DFT results

| Compound | Space group | Functional | Calculated band gap [eV] | experiment |
|---|---|---|---|---|
| PtRb2H3I3 | No. 157 | an optimally tuned hybrid with spin-orbit coupling | 5.18 | - |
| MgZnSn2O6 | R3 | DFT-r2SCAN | 2.48 | - |
| BeNaSi2P | No. 156 | DFT-HSE06 | 1.19 | - |
| ZrLi2K2Te4 | No. 12 | DFT-r2SCAN | 0.57 | - |
| KCu2Se2 | C2/m | r2SCAN+rVV10 | 0.00 | - |
| brannerite-type V2CdO6 | - | DFT-HSE06 | 3.69 | - |
| La2N4C | No. 166 | DFT-HSE06 | 1.77 | - |
| ZrCeBa2O6 | No. 12 | DD-r2SCANH with spin-orbit coupling | 4.75 | - |
| LiGeI3 | No. 161 | DFT-HSE06 | 1.93 | - |
| Sc4O4(OH)3F | Pm | GW (G₀W₀@r2SCAN) | 6.66 | - |
| AuBaGe | No. 198 | DFT-r2SCAN | 0.00 | - |
| Hg2SO4 | P2/c | DFT-HSE06 | 3.12 | - |
| BaNa2H3I | No. 107 | DFT-HSE06 | 4.09 | - |
| Zn2P2Se6 | No. 12 | r2SCAN+rVV10 | 1.63 | - |
| Al2BiLaO6 | No. 146 | DFT-HSE06 | 4.69 | - |
| Sn4Hg6Na3F23 | No. 8 | DFT-HSE06 | 3.44 | - |
| K2N3Cl | No. 166 | DFT-HSE06 | 5.53 | - |
| ZrICl | No. 160 | HSE06+D3 | 1.22 | - |
| β-Ga2Se3 | No. 9 | GW (G₀W₀@r2SCAN) | 2.45 | band gap = 1.96 eV (β, 300 K, indirect, electroabsorption) |
| cubic K2SiH6 | Fm-3m | G0W0 with spin-orbit coupling | 4.82 | - |
| h-BN | No. 194 | DFT-HSE06 | 4.95 | band gap = 5.95 eV (hexagonal, single crystal, direct) |
| Bi2S2BrCl | No. 156 | r2SCAN+D4 | 1.83 | - |
| HgAsO3 | No. 162 | DFT-HSE06 | 2.59 | - |
| Cs6OTe2 | Fm-3m | DFT-HSE06 | 2.57 | - |